Computed values

crystal	system	method	spin degeneracy of the electronic ground state
gaseous TiCp2Cl⁻	anion of: chlorobis(cyclopentadienyl)titanium	ωB97M-V//ωB97X-D3(BJ)	3